Simulation summary

Calculations on the dissociation step COH(ad) → OH(ad) + C(ad) on δ-Ni2Si(100) with nickel termination (unit cell with b < a < c) with optB88-vdW//rev-vdW-DF2 (remark: the same calculation in rev-vdW-DF2 missed its lab check) yield an activation barrier relative to the adsorbed reactant of 1.11 eV.
With detailed balance with unit sticking on optB88-vdW//rev-vdW-DF2, we obtain for the Rh(CH2CHCH2)(CO)2 adsorbate on the Al/Rh-terminated RhAl(110) facet (remark: the same calculation in rev-vdW-DF2 missed its lab check on binding energies) a log10 k_des (s⁻¹) at 200 °C of -11.4, a log10 k_des (s⁻¹) at 300 °C of -6.2 and a log10 k_des (s⁻¹) at 400 °C of -2.6.
With r2SCAN+rVV10, we obtain for a surface Hf atom (bonded to 6 O; 2.1 Å below the surface's top heavy atom) of bare a-HfO2 surface (remark: one small patch, and a learned potential made the glass) a shortest Hf–O bond length of 1.97 angstrom and a maximum bond distance r_max(Hf–O) of 2.52 angstrom.
Calculations on V_O with added H near the a-HfO2/a-InGa3Zn2O8 interface (2.0 Å into the a-HfO2 from interface 1) with TASK (remark: one site in one model; one charge is only metastable; the passivant doesn't stay bonded at the defect; includes a wider rearrangement of the stack; the same calculation in HSE06 missed its lab check) yield a (+3/+1) charge transition level above the VBM of amorphous InGa3Zn2O8 of 3.41 eV.
With ωB97M-V//ωB97X-D3(BJ), we obtain for the fragmentation of gaseous Cu(NH3) into Cu⁻ and NH3 upon electron attachment (remark: not checked against measurements) a thermodynamic threshold (T = 0 K) of -0.57 eV.
Calculations on V_N in wurtzite GaN (charge 0, spin 1/2, about Cs symmetry, nucleus: Ga with 3 N at 1.94 to 2.00 Å, 2.96 Å from the atom with the most spin) with PBEsol on HSE06 geometries (remark: the isotropic part lacks core polarization) yield an isotropic hf interaction constant a of ⁶⁹Ga of 675 MHz and a b(⁶⁹Ga) (axial hf term, A∥ = a + 2b) of 25.2 MHz.
Calculations on As_Si in beta-Si3N4 (#176) (total spin moment of 1 μB in the -4 charge state and 0 μB in the -5 charge state) with HISS (remark: it has rearranged away from the named sites; one charge is never the lowest (negative U); an unsure charge correction) yield a generalized coordinate change ΔQ, charge states -4/-5 of 2.69 amu^½ Å and a ΔR_max between charge states -4 and -5 of 0.23 angstrom.
Calculations on thermal ALD of Rh on Rh(111) from Rh(CH2CHCH2)(CO)2, then HI, then H2 (doses: 10 Pa for 2 s then 100 Pa for 10 s then 100 Pa for 10 s, with 5 s purges) with a mean-field microkinetic model on r2SCAN+rVV10//rev-vdW-DF2 (worse than guessing on published processes) (remark: this model missed its lab check; the model has no sink for the precursor's carbon, so any that stays limits growth; no sign that the precursor is stable; the slab's lower magnetic state isn't used) yield a maximum ALD window temperature in a 50–400 °C scan of 250 °C.
With r2SCAN+rVV10//rev-vdW-DF2, we obtain for SiBr4* dissociation to SiBr3* + Br* over Si-terminated TiSi(210) (lattice constants b < c < a) (remark: not checked against measurements) an energy of reaction with all species adsorbed separately of -1.91 eV.
With RPBE ΔSCF on r2SCAN+rVV10 geometries, we obtain for a Ru atom (bonded to 8 C) of intact adsorbed RuCpEt(CO)2 on O-covered Mo(110) (0.50 ML, threefold sites, 2×1) (adsorbed at a surface density of 0.89 × 10¹⁴ per cm²) (remark: its lab check passed, but had no case like this; its calibration, in a metal, may not carry over; less sure for a transition metal in a compound) a Ru 3d5/2 binding energy (referenced to the Fermi level, calibrated to one measured line) of 280.55 eV.
With r2SCAN+rVV10, we obtain for RuO4 adsorbed on a full inhibitor layer of butylamine (bound by BuNH2 → C4H10N* + ½ H2; 2.5 per nm²) on bare Ru(0001) (1.57 nm² cell) (remark: not checked against measurements) an adsorption energy of the intact molecule, negative when bound of -5.31 eV.
Calculations on wurtzite AlN co-doped with Sr (4.17% of cation sites) and Si (4.17% of cation sites) (unstressed single-domain crystal, disorder represented by a single Al44Sr2Si2N48 quasirandom cell) with r2SCAN+rVV10 yield an e33^clamped-ion of -0.45 C m⁻², an internal-relaxation part of the piezoelectric stress coefficient e33 of 1.94 C m⁻² and a clamped-ion elastic modulus C33 of 458 GPa.
Calculations on the (V_O + V_Sr) complex in antiferrodistortive SrTiO3 (charge 0, on the O site with 2 Ti at 1.96 Å and 4 Sr at 2.67 to 2.85 Å, atom: O with 2 Ti at 1.91 to 1.96 Å and 3 Sr at 2.74 to 2.81 Å, 2.8 Å from the defect) with PBEsol ΔSCF on r2SCAN geometries (remark: such values missed their lab check) yield an O 1s XPS chemical shift vs. the equivalent site in the defect-free crystal of 0.14 eV and an O 1s core-level shift with respect to the site-averaged pristine bulk value of 0.14 eV.
Calculations on the gas-phase ligand exchange WO2Cl2 + Zn(C2H5)2 → WO2(C2H5)Cl + Zn(C2H5)Cl with transition-state theory with Eckart tunneling on r2SCAN-D4//ωB97X-D3(BJ) (remark: not checked against measurements; overstated, as the saddle lies below the reactants) yield a log10 k_HPL at 100 °C (k in cm³/molecule/s) of -15.3, a log10 k_HPL at 200 °C (k in cm³/molecule/s) of -15.4, a log10 k_HPL at 300 °C (k in cm³/molecule/s) of -15.5 and a log10 k_HPL at 400 °C (k in cm³/molecule/s) of -15.5.
With optB88-vdW//rev-vdW-DF2, we obtain for SiHN(CH3)2(a) → N(CH3)2(a) + SiH(a) at the Si-terminated MoSi2(112) surface, tetragonal polymorph (remark: not checked against measurements; the surface itself rearranges) an energy of reaction with all species adsorbed separately of -0.02 eV.
With LAK on r2SCAN geometries, we obtain for an O atom (bonded to 2 In and 1 Zn; to 3 In and 1 Zn without the defect; 1.60 Å from the defect) at interstitial H (charge +1; as a hydroxyl; nearest metals In at 2.3 Å, Zn at 2.5 Å, In at 2.6 Å, In at 2.6 Å and In at 2.9 Å) in amorphous indium zinc oxide with an atomic In:Zn ratio of 1:1 (remark: such values missed their lab check; a learned potential made the glass) a ¹⁷O quadrupolar coupling constant C_Q of -3.38 MHz.
With rev-vdW-DF2//r2SCAN+rVV10, we obtain for Ta(NMe2)5 adsorbed on Si(111), with one CH3 on each top Si atom (coverage 0.87 per nm², intact) (remark: not checked against measurements) a binding energy to the surface (negative if bound) of -0.57 eV.
Calculations on an ordered alloy with Ga on 1 of 16 C sites in C (Fd-3m) (neutral C15Ga cell of symmetry F-43m, in shear on (111) along [11-2], other stresses relaxed) with r²SCAN (remark: on a k-mesh that may miss the band edges) yield a calculated band gap at 17.5% shear strain (highest occupied to lowest unoccupied level, zero if the dopant adds carriers) of 0.00 eV, a calculated band gap at 21% shear strain (highest occupied to lowest unoccupied level, zero if the dopant adds carriers) of 0.00 eV, a calculated band gap at 22.8% shear strain (highest occupied to lowest unoccupied level, zero if the dopant adds carriers) of 0.00 eV, a calculated band gap at 23.6% shear strain (highest occupied to lowest unoccupied level, zero if the dopant adds carriers) of 0.00 eV and a calculated band gap at 24.1% shear strain (highest occupied to lowest unoccupied level, zero if the dopant adds carriers) of 0.00 eV.
With r²SCAN, we obtain for an O vacancy near the interface of HfO2/SiO2 on Si(001) (3.5 Å into the amorphous HfO2 from interface 2, the first interface of SiO2 with HfO2, at a site bonded to 3 Hf) (remark: one site in one model; shallow levels aren't counted; the defect moves or rebonds away from this site; a lower structure may be missing) a charge state of lowest formation energy over the whole Si band gap of 2 e.
Calculations on O on As's site with added H near the interface of Al2O3 on As-terminated In0.5Ga0.5As(001) (interface 1 (Al2O3 on the upper As-terminated In0.5Ga0.5As(001) face), 4.4 Å into the In0.5Ga0.5As) with HSE06 (remark: one site in one model) yield a total spin moment in charge state +1 of 1 μB and a largest Hirshfeld-projected spin on any one atom, an Ga atom, charge state +1 of 0.39 μB.
Calculations on the gas-phase dissociative electron attachment e⁻ + Nb(NtBu)(NEt2)2 → Nb(NtBu)(NEt2)⁻ + NEt2 with B2GP-PLYP-D3(BJ)//ωB97X-D3(BJ) (remark: not checked against measurements; a ground state's spin is unsure) yield a thermodynamic threshold (T = 0 K) of 3.48 eV.
Calculations on an N atom (in C9H24HfN3; bonded to 2 C and Hf) of the adsorbed product of the step Hf(NEtMe)4 → Hf(NEtMe)3* + NEtMe* on clean (-111) face of ZrO2 in the monoclinic phase (adsorbed at a surface density of 0.75 × 10¹⁴ per cm²) with r2SCAN ΔSCF on r2SCAN+rVV10 geometries (remark: not checked against measurements; the product may have lower forms) yield a N 1s core-electron binding energy (CEBE) relative to that of N with 2 C and one Hf as bonded neighbors in the free TEMAH molecule of 0.06 eV, a N 1s core-level shift in the initial-state approximation, referenced to N bonded to 2 C and one Hf in the free Hf(NEtMe)4 molecule of 1.00 eV and a contribution of final-state effects to the N 1s XPS shift relative to nitrogen bonded to 2 C and Hf in gaseous tetrakis(ethylmethylamido)hafnium of -0.94 eV.
Calculations on gaseous Mg(nacnac)2 (nacnac: N,N'-dimethyl-2,4-pentanediiminato) with PBE0-D3(BJ) yield a permanent dipole moment of 0.00 D, a HOMO eigenvalue of -5.10 eV, a calculated HOMO-LUMO energy gap of 4.64 eV, a zero point energy of 1017.4 kJ/mol, a standard molar entropy at 298 K of 654 J/(mol K) and a harmonic vibrational frequency of the most intense IR band of 1551 cm^-1.
With HSE06, we obtain for N on O's site in amorphous In-Ga oxide (In:Ga = 1:5) (at an O site originally bonded to Ga at 1.84 Å, Ga at 1.84 Å, Ga at 1.92 Å, Fermi level at the conduction band minimum, against ½N2 and ½O2) (remark: a learned potential made the glass; not checked against measurements, and a related check on crystals missed; one site in one model; includes a lasting rearrangement of the glass) a formation energy in charge state +1 of 5.17 eV.